Simulation summary

[rev-vdW-DF2] the reaction cyclo[CCHCH2CHCHCHCHCH]* → cyclo[CCCH2CHCHCHCHCH]* + H* on Rh(100) (remark: not checked against measurements): reaction energy relative to isolated adsorbed species, without coadsorbate interactions = -0.15 eV
[RPBE//r2SCAN+rVV10] clean RuO2(110), etch step *Ru + *OH + HBr(g) → *Ru-Br + H2O(g) (HBr turning OH into H2O; once the site has reacted with 1 HBr), surface unit cell of 1.18 nm² (remark: not checked against measurements; its electronic state is in doubt; r2SCAN+rVV10's magnetism here may be an artefact): ΔE_rxn (separated reactants → separated products) = 0.39 eV, reaction energy from the separated reactants to the separated products, at the best site found = -0.28 eV, E(adsorbed products) − E(separated reactants) = -0.99 eV
[r2SCAN ΔSCF on r2SCAN+rVV10 geometries] clean TiN(100), surface Ti atom (bonded to 5 N, and to Br of the adsorbate; 0.1 Å above the adsorbate-free surface's top heavy atom; one of 2 alike) beside reacted Br2 (split into 2 × Br (on Ti)), θ = 0.86 nm⁻² (remark: its lab check passed, but had no case like this; other products may be lower): ΔBE(Ti 2p3/2) vs. the substrate peak = 0.49 eV, initial-state component of the Ti 2p3/2 binding energy shift with respect to the substrate line = 0.59 eV, final-state (screening) contribution to the Ti 2p3/2 binding energy shift from the substrate line = -0.10 eV
[HISS] m-HfO2, C–Si complex (C_O–Si_Hf), on O bonded to 4 Hf at 2.20 Å on average, magnetization 1 μB per cell at charge +1 and 0 μB per cell at charge 0 (remark: it has rearranged away from the named sites; one charge is never the lowest (negative U); such values missed their lab check): vertical emission energy for radiative electron capture at charge state +1 = 1.07 eV, vertical defect-to-conduction-band transition energy, initial charge 0 = 3.60 eV
[RPBE on r2SCAN geometries] HfC in #225, substitutional Sb impurity at the C site (remark: not checked against measurements): heat of solution of antimony (references: bulk Sb, diamond-phase carbon) = 6.03 eV
[HSE06] H_i near the Si3N4/GaN(1-100) interface, 3.4 Å from interface 2 in a-Si3N4, bonded to 1 N for q = +1 and to 1 Si for q = -1 (remark: one site in one model; one charge is only metastable; the H stays a proton, with its electrons on the stack's own atoms; not converged with the cell's size; this method missed its lab check; includes rebonding): defect transition level above the valence band of GaN for charge 0 → +1, without lattice relaxation after the transition = 1.65 eV, Franck-Condon relaxation energy in charge state +1 after the vertical transition from 0 = 2.95 eV, offset ΔQ of the potential energy minima in the configuration coordinate diagram, +1/0 = 9.0 amu^½ Å
[LAK + Landauer transport] magnesium-containing Σ = 7 (321)[-111] symmetrical tilt boundary in face-centred cubic Ir, substitutional at Ir site, 3.62 solute atoms/nm² (remark: the same calculation in r2SCAN missed its lab check on pure metals' clean boundaries; the solute changed the boundary's structure; may not be converged): additional specific resistance due to the solute = 0.139 fΩ m², areal resistance = 0.956 fΩ m², ⟨R⟩, average electron reflection probability = 65.4 %, Landauer conductance per unit cross-sectional area = 0.6838 ×10¹⁵ S/m²
[RPBE] GeTe in #160, polar rhombohedral structure, uniaxial tension along [2-1-10], other stresses relaxed: tensile Cauchy stress σ at a strain of 1% = 0.55 GPa, tensile Cauchy stress σ at a strain of 2.5% = 1.37 GPa
[ωB97M-V/C-PCM//B3LYP-D4] H2SO5-mediated oxidation of the silicon model compound SiH2(SiH3)–H at the Si–H bond in aqueous solution, 3 extra waters included explicitly, relative to the preassociated etchant at 1 M, single-step oxidation path (remark: this method missed its lab check; B3LYP-D4 and ωB97M-V disagree, so the saddle may be misplaced; probably too high, as this functional overestimates saddles with a long O-O bond): ΔG‡(25 °C, largest rise from reactants or any earlier minimum) = 144.7 kJ/mol, log10 of the Eyring rate constant per bond (s⁻¹) at 25 °C and 1 M preassociated etchant = -12.6
[LAK on r2SCAN geometries] amorphous In-Ga oxide (In:Ga = 1:5), O atom (of a hydroxyl; neighbours Ga at 1.99 Å (which has 5 O), Ga at 2.18 Å (6 O), In at 2.25 Å (6 O); H at 0.967 Å; 0.97 Å from the defect) at interstitial H (charge -1; as a hydroxyl; nearest metals Ga at 2.4 Å, Ga at 2.7 Å, In at 2.7 Å, Ga at 2.8 Å and In at 3.2 Å) (remark: such values missed their lab check; a learned potential made the glass; it may ionize in a larger cell; metals trap two of the electrons, and in HSE06 such forms are almost never as stable as charge +1): C_Q(¹⁷O) = -7.03 MHz, EFG asymmetry parameter η = 0.40
[HSE06 on r2SCAN geometries] InGaZnO4 in a low-density amorphous state at 4.75 g/cm³, O atom (neighbours Ga at 1.85 Å (which has 4 O), Ga at 1.86 Å (4 O), Zn at 1.95 Å (3 O); 4.87 Å from the defect) at an O vacancy holding one H (charge 0; as H on metal; the missing O was bonded to 1 In and 3 Zn; nearest metals Zn at 1.8 Å, Zn at 1.9 Å, In at 2.1 Å, Zn at 2.3 Å and Zn at 3.4 Å) (remark: not checked against measurements; a learned potential made the glass; this form is never the stable one in HSE06): A_iso(¹⁷O) = -68.1 MHz, oxygen-17 principal hyperfine parameter A of smallest magnitude = -58.8 MHz, ¹⁷O hyperfine principal value (intermediate in magnitude) = -59.0 MHz, ¹⁷O hyperfine tensor eigenvalue of greatest magnitude = -86.4 MHz
[r2SCAN on r2SCAN+rVV10 geometries] AlN(10-10), with one NH2 on each top Al and one H on each top N, surface N atom (bonded to 3 Al, and to Mg of the adsorbate; 1.7 Å below the adsorbate-free surface's top heavy atom) beside the adsorbed product of the step N-H* + MgCp2 → N-Mg(C5H5)* + CpH, coverage 1.08 per nm² (remark: the product may have lower forms): ground-state partial charge on N from Bader analysis = -2.38 e, Bader charge of N with the core hole (hole charge included) = -1.76 e
[r2SCAN+rVV10] (Li, Ti) co-doped layered hexagonal GaN with 2.08% Li and 4.17% Ti on the cation sites, layers held flat, zero stress, one Ga45Ti2LiN48 special quasirandom structure (SQS): ECN of N = 3.6, average bond distance of N to its bonded neighbors = 1.942 Å
[ωB97X-D3(BJ)] prereaction complex for the ligand exchange WHBr4(g) + AlH3(g) → WH2Br3(g) + AlH2Br(g), spin-1/2 state: fragment spin population of reactant 1 = 1.00
[PBEsol (partly with r2SCAN force constants) + T-matrix and Boltzmann transport] zinc-blende InAs in #216, substitutional Au impurity at the In site, neutral charge state, spin moment 2 μ_B, defect density 1×10²⁰ cm⁻³ (remark: the same calculation in r2SCAN missed its lab check; leaves out scattering by the defect's spin or reorientation; from a small supercell, whose images affect the defect strongly; the host's gap nearly or wholly closes in this functional): mean defect-induced phonon scattering rate at 0.5 THz = 1.3 ns⁻¹, mean defect-induced phonon scattering rate at 1 THz = 81 ns⁻¹, mean defect-induced phonon scattering rate at 1.5 THz = 64 ns⁻¹, mean defect-induced phonon scattering rate at 2 THz = 44 ns⁻¹
[r2SCAN] amorphous multicomponent oxide with In, Ga and Zn cations in a mole ratio of 1:3:6, Zn atom (bonded to 4 O; 3.57 Å from the defect) at an O vacancy holding one H (charge +1; as H on metal; the missing O was bonded to 1 Ga and 3 Zn; nearest metals Zn at 1.8 Å, Zn at 1.8 Å, Zn at 2.7 Å, Zn at 2.9 Å and Ga at 2.9 Å) (remark: such values missed their lab check; a learned potential made the glass; includes a lasting rearrangement of the glass): C_Q(⁶⁷Zn) = -16.7 MHz, EFG asymmetry parameter η = 0.88
[ωB97X-D3(BJ)] vapor-phase conversion of HfF4 and In(CH3)3 into Hf(CH3)F3 and In(CH3)2F by exchange of ligands: reaction entropy ΔS_r (298 K, 1 bar) = 9.5 J/(mol K), change in zero-point energy on reaction = -0.6 kJ/mol
[LAK on r2SCAN geometries] amorphous multicomponent oxide with In, Ga and Zn cations in a mole ratio of 1:1:2, Zn atom (bonded to 4 O at 1.95 to 2.07 Å), defect-free quenched configuration #8 (remark: such values missed their lab check; a learned potential made the glass): C_Q(⁶⁷Zn) = -20.5 MHz
[r2SCAN] amorphous indium zinc oxide with an atomic In:Zn ratio of 5:1, O atom (bonded to 4 In; 2.78 Å from the defect) at an O vacancy holding one H (charge +1; as H on metal; the missing O was bonded to 4 In; nearest metals In at 2.0 Å, In at 2.4 Å, In at 2.5 Å, In at 2.7 Å and Zn at 3.1 Å) (remark: such values missed their lab check; a learned potential made the glass): C_Q(¹⁷O) = 2.51 MHz, EFG asymmetry parameter η = 0.05
[B3LYP-D4/C-PCM] first activated complex formed as HF splits the germanium–oxygen bond of Ge(OH)3-OGe(OH)3 (a cluster mimicking GeO2) in aqueous solution, 4 further explicit waters, etchant at 1 mol/L, associative path; at this point: Ge-F forms: Ge–O distance to the leaving group = 1.767 Å, magnitude of the unstable-mode frequency = 117 cm^-1, interatomic distance r(Ge-F) for the developing bond = 2.478 Å, attack angle relative to the bond to the leaving group = 81 deg
[HSE06] 4H-SiC in #186, Al–Al complex (Al_Si–Al_Si), global-minimum configuration found for each charge state (remark: the pair may not be bound; its two charges lie on unlike sites or axes; not checked against measurements): (1−/2−) double acceptor level above the valence band = 0.88 eV, pressure coefficient of ε(-1/-2) − E_V = 3 meV/GPa, pressure coefficient of the depth of the (-1/-2) charge transition level below the conduction band edge = 0 meV/GPa
[rev-vdW-DF2] solid La(C5H4SiMe3)3 (C5H4SiMe3 has SMILES C[Si](C)(C)c1cc[cH-]c1), Pbca molecular crystal, 8 f.u. per primitive cell: average La-C bond distance = 2.829 Å, smallest intermolecular C–H separation = 2.70 Å, nearest H–H distance between neighbouring molecules = 2.22 Å, nearest C–C distance between neighbouring molecules = 3.46 Å
[r2SCAN+rVV10] lone W adatom on the Ag-alloyed Ta(110) surface, with Ag in 25% of top-layer sites (remark: not checked against measurements; the added element's arrangement is assumed): hopping barrier along the easiest diffusion direction = 1.364 eV, E_a for exchange with a surface atom = 0.705 eV
[LAK on r2SCAN geometries] rutile GeO2 (P42/mnm) with W/(W+Ge) = 2.08% (7.5×10²⁰ cm⁻³), neutral-dopant supercell, cell held at the pristine r2SCAN lattice, point symmetry mmm at the site, spin-orbit coupling omitted (remark: not checked against measurements; another form is close in energy, and other methods may prefer it): theoretical center energy of the second-lowest majority-spin in-gap band relative to E_v = 2.81 eV, theoretical lower edge of the second-lowest majority-spin in-gap impurity band relative to the valence band maximum = 2.81 eV, theoretical second-lowest majority-spin in-gap impurity band, top above E_VBM = 2.82 eV, filling fraction of the second-lowest in-gap impurity band in the majority-spin channel = 98 %, share on W of the second-lowest majority-spin impurity band in the gap = 70 %, contribution of the neighbors of W to the second-lowest majority-spin impurity band in the gap = 19 %
[HSE06] monoclinic ZrO2 in P21/c, Pt on Zr's site, charge +1, spin 1/2, about C1 symmetry, nucleus: Zr with 7 O at 2.03 to 2.38 Å, 2.38 Å from the atom with the most spin (remark: not checked against measurements): ⁹¹Zr quadrupole coupling constant C_Q = -45.0 MHz, EFG asymmetry parameter η = 0.71
[r2SCAN with semicore states] amorphous indium gallium oxide with an atomic In:Ga ratio of 3:1, O atom (bonded to 2 Ga at 1.81 to 1.85 Å), defect-free quenched configuration #6 (remark: such values missed their lab check; a learned potential made the glass): C_Q(¹⁷O) = -4.09 MHz
[transition-state theory with Eckart tunneling on CCSD(T)//ωB97X-D3(BJ)] TaF5 + PH3 → Ta(PH2)F4 + HF (gas-phase protonolysis) (remark: the same calculation in ωB97M-V missed its lab check on rates; its basis overbinds saddles with such heavy atoms, so the barrier is probably too low): log₁₀[k_∞(100 °C)/(cm³ molec⁻¹ s⁻¹)] = -30.8, log₁₀[k_∞(200 °C)/(cm³ molec⁻¹ s⁻¹)] = -27.0, log₁₀[k_∞(300 °C)/(cm³ molec⁻¹ s⁻¹)] = -24.6, log₁₀[k_∞(400 °C)/(cm³ molec⁻¹ s⁻¹)] = -22.8
[r2SCAN] low quartz (SiO2), S–Zr complex (S_O–Zr_Si), spin magnetic moments of 0 and 1 μB in charge states +2 and +1, respectively, metastable in charge state +2 (remark: it has rearranged away from the named sites; this method missed its lab check): (2+/1+) double donor level above the valence band = 0.01 eV, (2+/1+) double donor level below the conduction band = 6.60 eV
[r2SCAN with semicore states] amorphous In-Ga oxide (In:Ga = 1:1), O atom (bonded to 2 In and 2 Ga at 1.89 to 2.27 Å), defect-free, quenched sample 5 (remark: such values missed their lab check; a learned potential made the glass): C_Q(¹⁷O) = -3.16 MHz
[r2SCAN + Kubo-Greenwood on PBEsol geometries] Al3Sc in #221, randomly distributed substitutional P on Al sites, Al-site fraction 4%, overall site fraction 2.9/100, no phonons, direction-averaged (remark: over 15% unsure, as the sampled cells differ): ρ_res = 19.7 micro-ohm cm, residual electrical resistivity normalized by defect concentration = 6.8 μΩ cm per % of sites
[ωB97M-V without VV10//ωB97X-D3(BJ)] gaseous GaMe3(thf), name: trimethyl(tetrahydrofuran)gallium (remark: not checked against measurements): mean electronic polarisability at zero frequency = 17.7 Å³
[LAK ΔSCF on r2SCAN geometries] non-crystalline Ga2O3, O atom (neighbours Ga at 1.82 Å (which has 4 O), Ga at 1.86 Å (4 O), Ga at 2.13 Å (5 O); 3.87 Å from the defect) at an O vacancy holding one H (charge -1; as H on metal; the missing O was bonded to 3 Ga; nearest metals Ga at 1.7 Å, Ga at 1.9 Å, Ga at 2.1 Å, Ga at 3.1 Å and Ga at 3.3 Å) (remark: not checked against measurements; a learned potential made the glass; metals trap two of the electrons; includes a lasting rearrangement of the glass; without the cell's charged background, about 0.2 eV higher per unit of positive charge): O 1s core-level binding energy shift relative to the O average in the defect-free film = -0.05 eV